compound	space group	system	functional	H-Si bond distance at the defect in the 64-site cell with one k-point [Å]	⟨d(P–Si)⟩ (defect P, 3 neighbors, 64-site cell, 1 k-point) [Å]
zinc-blende SiGe	F-43m	P replacing Ge neighboring a H interstitial, atomically ordered alloy, C_3v-symmetric defect with q = 0	PBEsol at r2SCAN's lattice	1.587	2.325